compound & functional & remark & activation barrier from the separately adsorbed reactants [eV] \\
\hline
surface reaction CH3C(O)2CHC(CH)O(ads) + O(ads) → CH3C(O)2CHC(C)O(ads) + OH(ads) on Mo(110) & optB88-vdW//rev-vdW-DF2 & the same calculation in rev-vdW-DF2 missed its lab check & 1.45 \\
Ru(0001) surface reaction step Al(CH3)3(s) + RuCl4(s) → Al(CH3)3Cl(s) + RuCl3(s), with (s) denoting an adsorbed surface species & RPBE//rev-vdW-DF2 & only an estimate, as no saddle converged & 0.25 \\
the reaction SiN(CH3)2* + H* → HN(CH3)2* + Si* on Si-terminated IrSi(011) (axes b < a < c) & rev-vdW-DF2 & this method missed its lab check & 1.00 \\
cyclo[C(C)CHCHCHCH](ads) + O(ads) → cyclo[C(C)CCHCHCH](ads) + OH(ads) on Rh(211) & rev-vdW-DF2 & this method missed its lab check & 1.38 \\
formation of TiBr* and HBr* from TiBr2* and H* on the silicon-terminated TiSi(210) surface (indexed with b < c < a) & RPBE//rev-vdW-DF2 & the saddle is mainly another motion than the bond's breaking & 2.38 \\
surface reaction Ta(CH3)3Cl2* + Al* → Ta(CH3)3Cl* + AlCl* on the Al-terminated Al3Ta(110) surface & RPBE//rev-vdW-DF2 & an adsorbed state has a lower form, perhaps behind a barrier; the path may rise further; only an estimate, as no saddle converged & 0.44 \\
surface reaction CH3(ads) + O(ads) → CH2(ads) + OH(ads) on Ir(211) & RPBE//rev-vdW-DF2 & - & 1.50 \\
reaction Al(CH3)3* + RhF6* → Al(CH3)3F* + RhF5* on the Al/Rh-terminated RhAl(110) surface & optB88-vdW//rev-vdW-DF2 & the same calculation in rev-vdW-DF2 missed its lab check; a lower minimum lies just before the saddle; further bonds break past the saddle; the top lies below the separated reactants or products & -1.20 \\